Calculations on the S_F defect in CaF2 (Fm-3m, No. 225) with HSE06 (remark: the host's gap may be too narrow; not checked against measurements) yield a transition level (3+/+) above Ev of 2.66 eV, a transition level (3+/+) below Ec of 6.79 eV, a donor level (+/0) above Ev of 3.95 eV, a donor ionization energy (+/0) of 5.49 eV, an acceptor ionization energy (0/-) of 4.78 eV and an acceptor level (0/-) below Ec of 4.66 eV.

Calculations on the H_i defect in beta-MoSi2 with r²SCAN with HSE06 band edges + a hydrogenic model with r²SCAN's band mass (remark: an unsure finite-size correction; this method missed its lab check) yield a donor level (+/0) above Ev of 0.54 eV and a donor ionization energy (+/0) of 0.00 eV.

With G₀W₀@r²SCAN + r²SCAN+rVV10 relaxation energies, we obtain for the P_Mo defect in 2H-MoSe2 (remark: a less sure level; not converged with the cell's size; not checked against measurements) an acceptor ionization energy (0/-) of 0.49 eV.

With G₀W₀@r²SCAN + r²SCAN+rVV10 relaxation energies, we obtain for the F_Se defect in α-As2Se3 (site 4e (2 × As, mean bond length 2.41 Å)) (remark: not converged with the cell's size; not checked against measurements) an acceptor ionization energy (0/-) of 1.20 eV.

Calculations on B-for-Sn substitution in a freestanding 1T-phase SnS2 monolayer with rev-vdW-DF2 (remark: one charge is never the lowest in HSE06 (negative U); such values missed their lab check) yield a donor level (+/0) above Ev of 1.03 eV, a donor ionization energy (+/0) of 0.46 eV, a CTL (+1/0) w.r.t. vacuum of -5.92 eV, an acceptor ionization energy (0/-) of 1.36 eV, an acceptor level (0/-) below Ec of 0.12 eV and a CTL (0/-1) w.r.t. vacuum of -5.58 eV.

With r²SCAN with HSE06 band edges, we obtain for the Pd_Si defect in zinc-blende GeSi (remark: less sure for a partly filled d or f shell) an acceptor ionization energy (0/-) of 0.80 eV and an acceptor level (0/-) below Ec of 0.30 eV.

Calculations on Nb on Hf's site in monoclinic HfO2 (P21/c) (net spin 1 μB at charge 0 and 2 μB at charge -1) with DD-r²SCAN yield an acceptor ionization energy (0/-) of 4.87 eV and an acceptor level (0/-) below Ec of 1.71 eV.

With r²SCAN+rVV10 with spin–orbit coupling, we obtain for an adatom of Te on free-standing monolayer 2H-WS2 (remark: such values missed their lab check) a donor level (+/0) above Ev of -0.26 eV, a donor ionization energy (+/0) of 1.98 eV, a CTL (+1/0) w.r.t. vacuum of -5.99 eV, an acceptor ionization energy (0/-) of 2.06 eV, an acceptor level (0/-) below Ec of -0.35 eV and a CTL (0/-1) w.r.t. vacuum of -3.66 eV.

Calculations on Cr on Al's site in GaAl7N8 (Cm) (an ordered alloy, on the 4b site with 4 N neighbours at a mean 1.89 Å) with r²SCAN with HSE06 band edges (remark: less sure for a partly filled d or f shell; a charge may not be stable; the host's gap may be too narrow; this method missed its lab check) yield a double acceptor level (-/2-) above Ev of 5.07 eV and a double acceptor level (-/2-) below Ec of 0.16 eV.

With r²SCAN+rVV10 on r²SCAN geometries, we obtain for an added Pb atom in a-SiCN:H (H content 39 at.%) (most stable site in each amorphous cell, cell-averaged) (remark: not checked against measurements; the glass is a bond-switching model) a transition level (2+/0) above Ev of 0.96 eV.

Calculations on the Ir_Zr defect in ferroelectric orthorhombic ZrO2 with HSE06 (remark: spin-orbit coupling matters here, and is left out; less sure for a partly filled d or f shell; a charge may not be stable; the carriers may be the host's own; the host's gap may be too narrow) yield a triple donor level (3+/2+) above Ev of 0.03 eV and a triple donor level (3+/2+) below Ec of 5.50 eV.

Calculations on the C_O defect in β-Ga2O3 (C2/m, No. 12) (at the 4i position with 3 Ga nearest neighbours at 1.87 Å on average) with r²SCAN with HSE06 band edges (remark: a charge may not be stable; the host's gap may be too narrow) yield a triple donor level (3+/2+) above Ev of 1.77 eV, a triple donor level (3+/2+) below Ec of 2.42 eV, a double donor level (2+/+) above Ev of 1.84 eV, a double donor level (2+/+) below Ec of 2.36 eV, a donor level (+/0) above Ev of 1.96 eV and a donor ionization energy (+/0) of 2.24 eV.

Calculations on the Ag_Si defect in 3C-SiC (F-43m, No. 216) with HSE06 (remark: less sure for a partly filled d or f shell; a charge may not be stable) yield a double acceptor level (-/2-) above Ev of 2.09 eV and a double acceptor level (-/2-) below Ec of 0.14 eV.

Calculations on N on Te's site in free-standing monolayer 2H-WTe2 with dielectric-dependent range-separated hybrid r²SCAN (remark: a charge is only barely stable; such values missed their lab check) yield a donor level (+/0) above Ev of 0.08 eV, a donor ionization energy (+/0) of 1.82 eV and a CTL (+1/0) w.r.t. vacuum of -5.12 eV.

Calculations on the C_Zn defect in wurtzite ZnO (P63mc, No. 186) with DD-RSH-CAM + a hydrogenic model with r²SCAN's band mass (remark: the host's gap may be too wide) yield a double donor level (2+/+) above Ev of 3.81 eV, a double donor level (2+/+) below Ec of 0.13 eV, a donor level (+/0) above Ev of 3.91 eV and a donor ionization energy (+/0) of 0.03 eV.

With rev-vdW-DF2, we obtain for sodium adatom on a free-standing trigonal-prismatic (2H) WSe2 monolayer (remark: depends on the cell's size; such values missed their lab check) a donor level (+/0) above Ev of 1.11 eV, a donor ionization energy (+/0) of 0.49 eV, a CTL (+1/0) w.r.t. vacuum of -4.21 eV, an acceptor ionization energy (0/-) of 1.92 eV, an acceptor level (0/-) below Ec of -0.32 eV and a CTL (0/-1) w.r.t. vacuum of -3.40 eV.

Calculations on interstitial W in zinc-blende AlP (F-43m) with DD-RSH-CAM (remark: a lower state may be missing; spin-orbit coupling matters here, and is left out; less sure for a partly filled d or f shell; this method missed its lab check) yield a double donor level (2+/+) above Ev of 0.85 eV, a double donor level (2+/+) below Ec of 1.64 eV, a donor level (+/0) above Ev of 1.46 eV and a donor ionization energy (+/0) of 1.03 eV.

With DD-RSH-CAM, we obtain for the Al_Zr defect in HfZrO4 (P21, No. 4) (ordered phase of the alloy) (remark: this method missed its lab check) a transition level (+/-) above Ev of 2.06 eV and a transition level (+/-) below Ec of 4.68 eV.

With G₀W₀@r²SCAN + r²SCAN relaxation energies, we obtain for F on P's site in zinc-blende BP (F-43m) (remark: not converged with the cell's size; not checked against measurements) a donor level (+/0) above Ev of 0.84 eV and an acceptor ionization energy (0/-) of 1.96 eV.

Calculations on the V_Hf center (V = vanadium) in free-standing monolayer HfSe2 (1T polytype) with r²SCAN+rVV10 (remark: a shallow level, mostly set by the cell's size; depends on the cell's size; such values missed their lab check) yield an acceptor ionization energy (0/-) of 0.18 eV, an acceptor level (0/-) below Ec of 0.77 eV and a CTL (0/-1) w.r.t. vacuum of -5.72 eV.

Calculations on the B_F defect in rhombohedral YOF with G₀W₀@r²SCAN + r²SCAN relaxation energies (remark: a charge may not be stable; an unsure finite-size correction; the carriers may be the host's own; the host's gap may be too narrow; not converged with the cell's size; not checked against measurements) yield a transition level (3-/4-) above Ev of 6.91 eV.

Calculations on Te on S's site in free-standing monolayer 1T-ZrS2 with r²SCAN+rVV10 (remark: one charge is never the lowest in HSE06 (negative U); such values missed their lab check) yield a double donor level (2+/+) above Ev of -0.02 eV, a double donor level (2+/+) below Ec of 1.55 eV, a CTL (+2/+1) w.r.t. vacuum of -6.82 eV, a donor level (+/0) above Ev of 0.04 eV, a donor ionization energy (+/0) of 1.50 eV and a CTL (+1/0) w.r.t. vacuum of -6.76 eV.

Calculations on the N_O–F_O center in bixbyite In2O3 (Ia-3, No. 206) (most favourable atomic arrangement for each defect charge) with DD-r²SCAN (remark: its two charges lie on unlike sites or axes; not checked against measurements) yield a donor level (+/0) above Ev of 1.97 eV, a pressure derivative of the (+1/0) level position above the valence-band maximum of -4 meV/GPa and a d(EC − ET)/dp, +1/0 level of 39 meV/GPa.

Calculations on H on N's site in YAl3N4 (Cm) (an ordered alloy, on the 2a site with 2 Al + 2 Y neighbours at a mean 1.99 Å) with G₀W₀@r²SCAN + r²SCAN relaxation energies (remark: the host's gap may be too narrow; not converged with the cell's size; not checked against measurements) yield a double donor level (2+/+) above Ev of 2.15 eV and a donor level (+/0) above Ev of 2.55 eV.

Calculations on the Nb_Si defect in alpha-quartz SiO2 (most favourable atomic arrangement for each defect charge) with r2SCAN (remark: not checked against measurements) yield an acceptor ionization energy (0/-) of 5.90 eV, a pressure derivative of the (0/-1) level position above the valence-band maximum of 28 meV/GPa and a d(EC − ET)/dp, 0/-1 level of 65 meV/GPa.

With HSE06, we obtain for the Na_i defect in cubic Sc2O3 (remark: a lower state may be missing; the carriers may be the host's own; the host's gap may be too narrow; this method missed its lab check) a donor level (+/0) above Ev of 5.11 eV and a donor ionization energy (+/0) of 0.60 eV.

With r²SCAN with HSE06 band edges, we obtain for the P_O defect in α-TeO2 (P41212, No. 92) (remark: the host's gap may be too narrow; the carriers probably lie mostly on the host's atoms; this method missed its lab check) a transition level (4+/2+) above Ev of 2.20 eV and a transition level (4+/2+) below Ec of 1.97 eV.

With DD-RSH-CAM, we obtain for interstitial Cu in Ta3N5 (Cmcm) (remark: a lower state may be missing; less sure for a partly filled d or f shell; this method missed its lab check) a double donor level (2+/+) above Ev of 1.08 eV and a double donor level (2+/+) below Ec of 1.22 eV.

Calculations on interstitial B in BN (F-43m) (in its lowest form at each charge) with r2SCAN (remark: not checked against measurements) yield a donor level (+/0) above Ev of 3.04 eV, a pressure derivative of the (+1/0) level position above the valence-band maximum of 9 meV/GPa and a d(EC − ET)/dp, +1/0 level of -5 meV/GPa.

With r2SCAN, we obtain for the N_Al defect in wurtzite AlN (most favourable atomic arrangement for each defect charge) (remark: not checked against measurements) a donor level (+/0) above Ev of 1.72 eV, a pressure derivative of the (+1/0) level position above the valence-band maximum of 3 meV/GPa and a d(EC − ET)/dp, +1/0 level of 39 meV/GPa.

Calculations on the C_i defect in wurtzite InN (P63mc, No. 186) with r²SCAN with HSE06 band edges + a hydrogenic model with r²SCAN's band mass (remark: an unsure finite-size correction; a lower state may be missing; this method missed its lab check) yield a transition level (4+/3+) above Ev of 0.59 eV, a transition level (4+/3+) below Ec of 0.09 eV, a triple donor level (3+/2+) above Ev of 0.63 eV, a triple donor level (3+/2+) below Ec of 0.05 eV, a double donor level (2+/+) above Ev of 0.66 eV and a double donor level (2+/+) below Ec of 0.02 eV.

Calculations on C-for-Se substitution in a freestanding 1T-phase ZrSe2 monolayer with r²SCAN+rVV10 with spin–orbit coupling (remark: depends on the cell's size; a carrier spreads over the cell; one charge is never the lowest in HSE06 (negative U); such values missed their lab check) yield a donor level (+/0) above Ev of -0.53 eV, a donor ionization energy (+/0) of 1.22 eV and a CTL (+1/0) w.r.t. vacuum of -6.36 eV.